Q: What does rev-vdW-DF2 give for the band of the Si-O stretch of OH bonded to Si (mixed with the bend of OH bonded to Si; motion of the slab's own bonds; the lower in wavenumber of 2 such; 2 modes per cell) at the reacting site before the step B-O-H* + HfCl4 → B-O-HfCl3* + HCl (earlier: BCl3 binds at O-H and loses Cl as HCl, then H2O replaces the grafted group's Cl with OH, releasing HCl (twice)) on α-cristobalite SiO2(101) with 4.9 single silanols per nm² (1.6 nm² cell)?
A: The average interatomic distance in the bonds that stretch is 1.640 Å.